Computed values

Q: What does r2SCAN ΔSCF on r2SCAN+rVV10 geometries give for a Hf atom (bonded to 4 O, and to O of the surface) of intact adsorbed Hf(OMe)4 on dried amorphous SiO₂ substrate with exposed, strained silicon sites and 1.4 × 10¹⁴ free OH groups per cm² (adsorbate coverage of 0.69 per nm²) (remark: its lab check passed, but had no case like this; one small patch, and a learned potential made the glass; the surface is metastable, as it has a lower form; its calibration, in a metal, may not carry over; at best metastable, as a reacted form is lower; less sure for a transition metal in a compound)?
A: The E_B(Hf 4f7/2) (adsorbate-free surface E_vac = 0, calibrated to one experimental line) is 23.04 eV.

Task: estimate the r2SCAN ΔSCF on r2SCAN+rVV10 geometries result for a surface Hf atom (bonded to 4 O and 2 F, and to Cl of the adsorbate; 1.0 Å below the adsorbate-free surface's top heavy atom) beside intact adsorbed HfCl4 on fluorinated monoclinic HfO₂(001) surface with 7.6 bridging F atoms per nm² (adsorbate coverage of 0.95 per nm²) (remark: its lab check passed, but had no case like this; one of several forms of this termination; the surface is metastable, as it has a lower form; its calibration, in a metal, may not carry over; less sure for a transition metal in a compound).
Answer: E_B(Hf 4f7/2) (adsorbate-free surface E_vac = 0, calibrated to one experimental line) 22.61 eV

Task: estimate the PBEsol ΔSCF on r2SCAN+rVV10 geometries result for a Hf atom (bonded to 4 I, and to 2 Ru and 2 Al of the surface) of intact adsorbed HfI4 on bare RuAl(110) (coverage 1.00 per nm²) (remark: its lab check passed, but had no case like this; partly dissociated, with a bond stretched by over 18%; its calibration, in a metal, may not carry over; less sure for a transition metal in a compound).
Answer: Hf 4f7/2 binding energy (referenced to the Fermi level, calibrated to one measured line) 15.28 eV

Task: estimate the r2SCAN ΔSCF on r2SCAN+rVV10 geometries result for a Hf atom (bonded to 4 I, and to 2 Si and 2 Ti of the surface) of intact adsorbed HfI4 on bare (001) surface of C54-TiSi₂ (adsorbate coverage of 0.64 per nm²) (remark: its lab check passed, but had no case like this; the thin slab distorts; the surface is metastable, as it has a lower form; its calibration, in a metal, may not carry over; less sure for a transition metal in a compound).
Answer: Hf 4f7/2 binding energy (referenced to the Fermi level, calibrated to one measured line) 15.15 eV

Task: estimate the PBEsol ΔSCF on r2SCAN+rVV10 geometries result for a Hf atom (bonded to 4 O, and to N of the surface) of intact adsorbed Hf(OEt)4 on β-Si3N4(0001) with 6.0 NH2 and 6.0 NH per nm² (coverage 0.67 per nm²) (remark: its lab check passed, but had no case like this; its calibration, in a metal, may not carry over; less sure for a transition metal in a compound).
Answer: E_B(Hf 4f7/2) (adsorbate-free surface E_vac = 0, calibrated to one experimental line) 19.76 eV

Task: estimate the HSE06 ΔSCF on r2SCAN+rVV10 geometries result for a Hf atom (in Cl2Hf; bonded to 2 Cl, and to 2 O of the surface) of the adsorbed product of the step O-H* + O-HfCl3* → (O)2HfCl2* + HCl (earlier: HfCl4 binds at O-H and loses Cl as HCl) on Si(100)-(2×1) with every dimer capped by one OH and one H, the OH groups aligned on one side of the row (adsorbate coverage of 0.85 per nm²) (remark: its lab check passed, but had no case like this; its calibration, in a metal, may not carry over; the product may have lower forms; less sure, as electrons probably drifted into a level that the hole pulls down; less sure for a transition metal in a compound).
Answer: E_B(Hf 4f7/2) (adsorbate-free surface E_vac = 0, calibrated to one experimental line) 21.55 eV

Q: What does r2SCAN ΔSCF on r2SCAN+rVV10 geometries give for a Hf atom (bonded to 4 I, and to 4 W of the surface) of intact adsorbed HfI4 on pristine tungsten (110) substrate (adsorbate coverage of 0.88 per nm²) (remark: its lab check passed, but had no case like this; partly dissociated, with a bond stretched by over 18%; its calibration, in a metal, may not carry over; less sure for a transition metal in a compound)?
A: The Hf 4f7/2 binding energy (referenced to the Fermi level, calibrated to one measured line) is 15.01 eV.

Task: estimate the r2SCAN ΔSCF on r2SCAN+rVV10 geometries result for a Hf atom (in C6H18HfN3; bonded to 3 N, and to Ge of the surface) of the adsorbed product of the step Ge-H* + Hf(NMe2)4 → Ge-Hf(NMe2)3* + HNMe2 on Ge(100)-(2×1):H with H–Ge–Ge–H dimers (adsorbate coverage of 0.78 per nm²) (remark: its lab check passed, but had no case like this; its calibration, in a metal, may not carry over; the product may have lower forms; less sure, as electrons probably drifted into a level that the hole pulls down; less sure for a transition metal in a compound).
Answer: E_B(Hf 4f7/2) (adsorbate-free surface E_vac = 0, calibrated to one experimental line) 20.04 eV

Task: estimate the PBEsol ΔSCF on r2SCAN+rVV10 geometries result for a Hf atom (in C6H18HfN3; bonded to 3 N, and to 3 O of the surface) of the adsorbed product of the step Hf(NMe2)4 → Hf(NMe2)3* + NMe2* on TiO₂(101) (anatase, clean surface) (adsorbate coverage of 0.86 per nm²) (remark: its lab check passed, but had no case like this; its calibration, in a metal, may not carry over; the product may have lower forms; less sure for a transition metal in a compound).
Answer: E_B(Hf 4f7/2) (adsorbate-free surface E_vac = 0, calibrated to one experimental line) 21.39 eV

Q: What does HSE06 ΔSCF on r2SCAN+rVV10 geometries give for a Hf atom (in C6H18HfN3; bonded to 3 N, and to 2 O of the surface) of the adsorbed product of the step O-H* + Hf(NMe2)4 → O-Hf(NMe2)3* + HNMe2 on a-InGaZnO₄ (6.9 OH/nm²) (adsorbate coverage of 0.86 per nm²) (remark: its lab check passed, but had no case like this; one small patch, and a learned potential made the glass; the surface is metastable, as it has a lower form; its calibration, in a metal, may not carry over; the product may have lower forms; less sure for a transition metal in a compound)?
A: The E_B(Hf 4f7/2) (adsorbate-free surface E_vac = 0, calibrated to one experimental line) is 20.29 eV.

Q: What does HSE06 ΔSCF on r2SCAN+rVV10 geometries give for a Hf atom (in C13H17HfO; bonded to O and 6 C, and to 3 O of the surface) of the adsorbed product of the step O-H* + Hf(MeCp)2Me(OMe) → O-Hf(MeCp)2(OMe)* + CH4 on hydroxyl-covered (0001) face of alpha-Al₂O₃ bearing 15.3 bridged OH groups per square nanometre (adsorbate coverage of 0.73 per nm²) (remark: its lab check passed, but had no case like this; its calibration, in a metal, may not carry over; the product may have lower forms; less sure for a transition metal in a compound)?
A: The E_B(Hf 4f7/2) (adsorbate-free surface E_vac = 0, calibrated to one experimental line) is 19.99 eV.

Q: What does RPBE ΔSCF on r2SCAN+rVV10 geometries give for a Hf atom (bonded to 4 I, and to 2 O of the surface) of intact adsorbed HfI4 on Mo(110)-(2×1) with 0.5 ML of O in threefold hollow sites (adsorbate coverage of 0.89 per nm²) (remark: its lab check passed, but had no case like this; its calibration, in a metal, may not carry over; less sure for a transition metal in a compound)?
A: The Hf 4f7/2 binding energy (referenced to the Fermi level, calibrated to one measured line) is 15.95 eV.